barium neodymium zinc oxide (BaNd2ZnO5) in I4/mcm, No. 140; revPBE (remark: of the electrons alone, at long wavelengths); refractive index n: 2.18; birefringence Δn: 0.0179